DFT results

MgAl2GeO6 [P-3m1] (-2.4% biaxial strain in the (0001) plane) was studied in QSGW, where its calculated E$_{g}$ (direct) equals 4.685 eV.

Ba2LuRuO6 [P4/mmm] (on the lattice of Sr2LuRuO6) was studied in r2SCAN meta-GGA, where its total magnetic moment per atom equals 0.27 Bohr magnetons per atom.

Within r2SCAN meta-GGA, Al$_{3}$GaN$_{4}$ [Imm2] is found to have an a of 3.299 Å, a cell parameter along the b axis of 8.532 Å, a lattice parameter c of 5.715 Å, a ρ of 4.268 g/cc and an average nearest-neighbor distance ⟨d$_{NN}$⟩ of 1.900 Å.

Within r²SCAN-L, Au$_{5}$Hf [Cmmm] is found to have a density of electronic states g(E) within roughly 0.2 eV on either side of the Fermi level of 0.433 states/eV per atom.

InCdAgSe$_{3}$ [Cc] was studied in SevenNet-l3i5+D3(BJ) (machine-learned potential), where its formation energy per atom equals -0.42 eV atom⁻¹.

ScTlS2 [R-3m] was studied in HISS, where its average electron effective mass equals 0.60 mₑ.

W$_{5}$Ta$_{3}$ [R32] was studied in GGA-PBEsol, where its formation energy per atom equals 0.04 eV atom⁻¹.

Within r2SCAN meta-GGA, BaAs$_{2}$O$_{6}$ [C2/c] (+1.5% uniaxial strain along [001], other dimensions held) is found to have an E$_{strained}$ − E$_{unstrained}$ of 1.303 meV/atom and a uniaxial tensile stress (negative in compression) of 2.395 GPa.